First-principles data

Calculations on MgYNO (space group Pca21) (on the lattice of MgLaNO) with SevenNet-0 (machine-learned potential) yield a modulus of rigidity (Hill average) of 29.90 GPa, an isotropic Young's modulus in the Voigt–Reuss–Hill (VRH) scheme of 74.93 GPa, a ν (Hill average) of 0.253, a polycrystalline longitudinal elastic wave velocity v_l of 4.922 km s⁻¹, a transverse wave speed c_T in a polycrystalline solid of 2.830 km s⁻¹ and a θ_D from elastic constants of 371.9 K.